Simulation summary

Compound	Symmetry	System	Functional	Remark	Result
BaPtGe	P213	-	LAK	-	DOS within ~0.4 eV of EF 0.268 states/eV per atom
RhPt₅Ag₄	P4/mmm, No. 123	-	LDA	-	DOS within ~0.2 eV of EF 0.955 states/eV per atom
BaCd₂	Imma, No. 74	-	MACE-MPA-0 (machine-learned potential)	-	bulk elastic modulus 22 GPa
CoNiCl₆	P3̄1m, No. 162	under uniaxial strain of +2% in the [0001] direction	LDA	-	degree of spin polarisation around EF 88.39 %; highest spin magnetic moment among all atomic sites 0.727 μB
Ag₂In₂S₃Te	C2, No. 5	-	PBEsol	-	Debye temperature from elastic constants 192.0 K
Cu2SnGeO6	Pmm2	-1.5% biaxial strain in the (001) plane	LDA	-	calculated band-gap energy 0.00 eV
Sc₃CoAg₂	P4/mmm, No. 123	-	MS0	-	magnetic moment 0.10 μB per atom
Nb5Ru	Cmmm	-	SevenNet-l3i5 (machine-learned potential)	-	lowest optical phonon frequency at Γ (imaginary shown as negative) 83.20 cm^-1
Co₅Ga₄Al	P4/mmm, No. 123	under uniaxial strain of +1.5% in the [110] direction	HSE06	-	calculated band-gap energy 0.00 eV
RaIrNiSe₆	P6̄m2, No. 187	-	PET-MAD-S 1.6 (machine-learned potential)	doubtful: it relaxed to a cell whose proportions differ from the given one's by over 8%	lowest optical phonon frequency at Γ (imaginary shown as negative) -37.30 cm^-1
KAgCl₃	R3̄c, No. 167	+1.6% isotropic strain within the (0001) plane	PET-OMat-S (machine-learned potential)	-	strain energy Es 1.805 meV per atom; avg. in-plane stress (+ = tension) 0.670 GPa
ZrTiS₄	C2/m, No. 12	-	rev-vdW-DF2	-	Voigt–Reuss–Hill shear modulus 28.24 GPa; aggregate Young's modulus Y (VRH) 68.46 GPa; Poisson's ratio (Hill) 0.212
VPd₂Au	P4/mmm, No. 123	-	LDA	doubtful: it includes the strain energy of another functional's geometry	formation enthalpy -0.20 eV atom⁻¹
Sr₇In₃O₂	Cmmm, No. 65	under uniaxial strain of +1% in the [100] direction	r2SCAN	-	calculated band-gap energy 0.00 eV
MnFe3P4	Pmm2	-	HSE06	-	calculated band-gap energy 0.00 eV
HgZn4S2Te3	R3m	-0.5% biaxial strain in the (0001) plane	BEEF-vdW	-	V/N 27.4 Å³/atom